Calculated properties

[vdW-DF3-opt2] (100) TiNb2Ge2 surface in P4/mbm, 13.5 Å slab (remark: doubtful: it includes the strain energy of another functional's geometry): surface energy σ = 2.6 J/m²
[DFT-HSE06] AgAl in Fd-3m, (001) surface, 8.0 Å film (remark: doubtful: it includes the strain energy of another functional's geometry): surface energy σ = 1.0 J/m²
[DFT (LDA)] (0001) VPd3 surface in P63/mmc, 8.8 Å slab (remark: doubtful: it includes the strain energy of another functional's geometry): surface energy σ = 2.1 J/m²
[DFT-r2SCAN] (001) Cu2ZrSSeTe surface in C2/m, 21.1 Å slab: surface energy σ = 0.4 J/m²
[DFT-PBEsol] (001) PtS2 surface in Fd-3m, 7.5 Å slab: surface energy σ = 0.9 J/m²
[optB88-vdW] (10-10) Pb4Cd2Se5Te surface in P-3m1, 11.0 Å slab: surface energy σ = 0.5 J/m²
[PET-OMat-S (machine-learned potential)] TlCdSbCl6 in P312, (11-20) surface, 10.2 Å film: surface energy σ = 0.1 J/m²
[DFT-PBEsol] (010) TiCo2NiSi2 surface in P21/m, 5.4 Å slab: surface energy σ = 2.6 J/m²
[DFT-r2SCAN] Au2AgZn4 in R-3m, (10-11) surface, 3.7 Å film: surface energy σ = 1.0 J/m²
[EAM (force field)] Pd5Au in C2/m, (010) surface, 8.3 Å film: surface energy σ = 1.7 J/m²
[DFT-HSE06] (10-10) Ca3IrIn3Ge2 surface in P-62m, 19.0 Å slab (remark: doubtful: it includes the strain energy of another functional's geometry): surface energy σ = 0.9 J/m²
[DFT-r2SCAN] (110) YScIrZn surface in F-43m, 7.1 Å slab: surface energy σ = 1.3 J/m²